We ran r²SCAN on an extra P atom in amorphous Ta36Si14N50 (relaxed from the largest voids, mean over sites) (remark: not checked against measurements; a learned potential made the glass; the glass settled further at some sites; an estimate, as the glass settled further at some sites) and found that its solution energy relative to bulk P is 0.46 eV.
We ran optB86b-vdW on r²SCAN geometries on Co on Si's site in RuSi in Pm-3m (remark: not checked against measurements; a structure wasn't relaxed in its final electronic state; may not be converged with the cell's size) and found that its heat of solution of cobalt (references: bulk Co and bulk Si) is 1.20 eV.
When the I–vacancy complex in Pd (palladium) in Fm-3m, #225 (iodine uptake from HI with H2 evolution, at a site bordered by 12 Pd, counting the cost of creating the vacancy) is calculated with r²SCAN (remark: not checked against measurements; run without spin, though r2SCAN would give the crystal moments), the energy of solution ΔE_sol (ZPE not included) is 0.64 eV and the solution energy E_sol including zero-point energy is 0.64 eV.
When the Cu interstitial in TaN (tantalum nitride) in P-62m, #189 is calculated with PBEsol on r²SCAN geometries (remark: not checked against measurements; may not be converged with the cell's size; it pushes an atom of N off its site), the solution energy of Cu relative to bulk Cu is 6.85 eV.
We ran r²SCAN on Sb at the Rh position in RhSi (rhodium silicide) in Pnma, #62 (chemical potentials bounded by the elemental phases or spontaneous vacancy formation, competing compounds not considered) (remark: not checked against measurements) and found that its solution energy of Sb under Rh-rich conditions, relative to bulk Sb is 4.25 eV and its solution energy of Sb under Si-rich conditions, relative to bulk Sb is 2.56 eV.
We ran r²SCAN on P at a vacancy trap on the Mo sublattice of MoN (molybdenum mononitride) in Pnma, #62 (P coordinated by 3 N, vacancy formation energy included, P from PH3 releasing H2, removed Mo referenced to elemental Mo) (remark: not checked against measurements; the defect's cell may have distorted, which slightly raises its energy) and found that its energy of solution ΔE_sol (ZPE not included) is 3.66 eV and its solution energy E_sol including zero-point energy is 3.48 eV.
When a single Sn interstitial in a-C:H with 36% H content (q = 0, average of the lowest-energy sites of the cells) is calculated with r²SCAN (remark: not checked against measurements; the glass is a bond-switching model), the solution energy relative to bulk Sn is 1.50 eV and the solution energy relative to a free tin atom is -1.63 eV.
We ran RPBE on r²SCAN geometries on vanadium at the Ta position in TaB2 (tantalum diboride) in P6/mmm, #191 (remark: not checked against measurements) and found that its heat of solution of vanadium (references: bulk V and bulk Ta) is -0.24 eV.
When Pd at the N position in WN (tungsten mononitride) in Pm-3m, #221 is calculated with RPBE on r²SCAN geometries (remark: not checked against measurements), the solution energy of Pd relative to bulk Pd and N2 is 3.55 eV.
We ran r²SCAN+rVV10 on rescaled r²SCAN geometries on interstitial S in TiAlN2 in I41/amd (most stable site, S taken from H2S with release of H2) (remark: not checked against measurements; the small cell strains the interstitial, raising its energy) and found that its energy of solution ΔE_sol (ZPE not included) is 6.31 eV and its dissolution energy with r2SCAN zero-point correction is 6.25 eV.
We ran PBEsol on r²SCAN geometries on Au at the Nb position in NbAl3 (niobium trialuminide) in I4/mmm, #139 (chemical potentials bounded by the elemental phases or spontaneous vacancy formation, competing compounds not considered) (remark: not checked against measurements) and found that its solution energy of Au under Nb-rich conditions, relative to bulk Au is 1.77 eV and its solution energy of Au under Al-rich conditions, relative to bulk Au is 0.07 eV.
We ran r²SCAN+rVV10 on r²SCAN geometries on an extra La atom in amorphous Zr2Al2O7 (charge +3, Fermi level at mid-gap, mean over cells' lowest sites) (remark: not checked against measurements; a learned potential made the glass) and found that its solution energy relative to bulk La is -4.84 eV and its solution energy relative to a free lanthanum atom is -9.06 eV.
When Cr on W's site in W2C in P-31m (rich limits set by the pure elements or spontaneous vacancies, ignoring other compounds) is calculated with r²SCAN (remark: not checked against measurements), the solution energy of Cr under W-rich conditions, relative to bulk Cr is -0.06 eV and the solution energy of Cr under C-rich conditions, relative to bulk Cr is -0.10 eV.
We ran optB86b-vdW on r²SCAN geometries on Na at the Si position in Ti3SiC2 (titanium silicon carbide) in P63/mmc, #194 (remark: not checked against measurements) and found that its heat of solution of sodium (references: bulk Na and bulk Si) is 2.92 eV.
When Cd at the Al position in TiAl3 (titanium trialuminide) in I4/mmm, #139 (lowest of the nonequivalent sites, elemental-reference or zero-vacancy-energy bounds for the rich limits, equilibrium with other compounds disregarded) is calculated with optB86b-vdW on r²SCAN geometries (remark: not checked against measurements), the solution energy of Cd under Ti-rich conditions, relative to bulk Cd is 0.53 eV and the solution energy of Cd under Al-rich conditions, relative to bulk Cd is 1.07 eV.
When Ru at the N position in Ta5N6 in P63/mcm, #193 is calculated with optB86b-vdW on r²SCAN geometries (remark: not checked against measurements), the solution energy of Ru relative to bulk Ru and N2 is 4.43 eV.
We ran r²SCAN+rVV10 on rescaled r²SCAN geometries on Cl trapped at a vacancy of Ti in TiSi2 in Cmcm (Cl next to 8 Si, including the vacancy's formation, Cl taken from HCl with release of H2, removed Ti referred to the pure element) (remark: not checked against measurements) and found that its energy of solution ΔE_sol (ZPE not included) is 6.85 eV and its dissolution energy with r2SCAN zero-point correction is 6.84 eV.
We ran r²SCAN on Pt_i in amorphous NbN (starting positions at the largest voids, after relaxation, mean over sites) (remark: not checked against measurements; a learned potential made the glass; the glass settled further at some sites) and found that its solution energy relative to bulk Pt is 0.64 eV.
When Y at the Si position in WSi2 (tungsten disilicide) in I4/mmm, #139 (chemical potentials bounded by the elemental phases or spontaneous vacancy formation, competing compounds not considered) is calculated with optB86b-vdW on r²SCAN geometries (remark: not checked against measurements; may not be converged with the cell's size), the solution energy of Y under W-rich conditions, relative to bulk Y is 2.62 eV and the solution energy of Y under Si-rich conditions, relative to bulk Y is 3.08 eV.
When Re at the vanadium position in V2N (divanadium nitride) in P-31m, #162 is calculated with RPBE on r²SCAN geometries (remark: not checked against measurements), the heat of solution of rhenium (references: bulk Re and bulk V) is 1.68 eV.
We ran optB86b-vdW on r²SCAN geometries on Be at the Al position in Ru2Al3 in I4/mmm, #139 (lowest of the nonequivalent sites, elemental-reference or zero-vacancy-energy bounds for the rich limits, equilibrium with other compounds disregarded) (remark: not checked against measurements) and found that its solution energy of Be under Ru-rich conditions, relative to bulk Be is -0.29 eV and its solution energy of Be under Al-rich conditions, relative to bulk Be is 0.83 eV.
When C at a vacancy trap on the N sublattice of HfN (hafnium nitride) in Fm-3m, #225 (C coordinated by 6 Hf, vacancy formation energy included, C from CH4 releasing H2, removed N referenced to elemental N) is calculated with RPBE on rescaled r²SCAN geometries (remark: not checked against measurements), the energy of solution ΔE_sol (ZPE not included) is 2.00 eV and the dissolution energy with r2SCAN zero-point correction is 1.47 eV.
We ran r²SCAN+rVV10 on one He atom in TiSi2O6 (amorphous) (site of lowest insertion energy in one supercell, nearest atom of the unperturbed glass 2.98 Å from its center, tightest contact He–O 2.98 Å) (remark: not checked against measurements; a learned potential made the glass) and found that its dissolution energy (referenced to the free gas, negative if favorable) is -0.04 eV and its solution-energy zero-point correction ΔE_ZPE is 0.01 eV.
We ran r²SCAN on Sb at the Si position in TaSi2 (tantalum disilicide) in P6222, #180 (remark: not checked against measurements) and found that its heat of solution of antimony (references: bulk Sb and bulk Si) is 1.95 eV.
We ran r²SCAN+rVV10 on one H2 molecule in La2Si2O7 (amorphous) (site of lowest insertion energy in one supercell, nearest atom of the unperturbed glass 2.59 Å from its center, tightest contact H–O 2.36 Å) (remark: not checked against measurements; a learned potential made the glass) and found that its dissolution energy (referenced to the free gas, negative if favorable) is -0.09 eV and its solution-energy zero-point correction ΔE_ZPE is 0.12 eV.
When an extra scandium atom in porous organosilicate glass (SiCOH) with a 2:3 methyl-to-Si ratio (net charge +1, Fermi energy at midgap, cell average over ground-state sites) is calculated with PBEsol on r²SCAN geometries (remark: not checked against measurements; the glass is a bond-switching model), the solution energy relative to bulk Sc is -0.41 eV and the solution energy relative to a free scandium atom is -4.94 eV.
When Ag_i in amorphous Si3N4 (net charge -1, Fermi energy at midgap, cell average over ground-state sites) is calculated with PBEsol on r²SCAN geometries (remark: not checked against measurements; a learned potential made the glass; the guest binds to a flaw of the glass in some cells), the solution energy relative to bulk Ag is 1.82 eV and the solution energy relative to a free silver atom is -1.26 eV.
We ran PBEsol on r²SCAN geometries on Cr at the Ta position in Ta2C (tantalum hemicarbide) in P-3m1, #164 (chemical potentials bounded by the elemental phases or spontaneous vacancy formation, competing compounds not considered) (remark: not checked against measurements) and found that its solution energy of Cr under Ta-rich conditions, relative to bulk Cr is 1.45 eV and its solution energy of Cr under C-rich conditions, relative to bulk Cr is 0.45 eV.
We ran RPBE on r²SCAN geometries on K_i in amorphous Ru70Ta30 (starting positions at the largest voids, after relaxation, mean over sites) (remark: not checked against measurements; a learned potential made the glass) and found that its solution energy relative to bulk K is 5.27 eV.
We ran optB86b-vdW on r²SCAN geometries on In at the Ti position in TiC (titanium carbide) in Fm-3m, #225 (remark: not checked against measurements) and found that its heat of solution of indium (references: bulk In and bulk Ti) is 7.06 eV.
We ran optB86b-vdW on r²SCAN geometries on interstitial V in ZrN in Fm-3m (remark: not checked against measurements) and found that its solution energy of V relative to bulk V is 7.61 eV.
We ran RPBE on r²SCAN geometries on interstitial Ge in Ni3Si in Pm-3m (remark: not checked against measurements; it pushes an atom of Si off its site) and found that its solution energy of Ge relative to bulk Ge is 3.31 eV.